Simulation summary

1. AlN (000-1) surface, 2×2, Al adatoms, otherwise adsorbate-free, reaction NH3(g) → NH2* + H* (dissociative adsorption; NH2 goes to the Al adatom and H to the N rest atom) at an adatom and the nearest rest atom (bare Al and bare N), surface supercell of 1.00 nm²: r²SCAN+rVV10 length of the new N-Al bond in the product 1.79 Å, length of the new H-N bond in the product 1.02 Å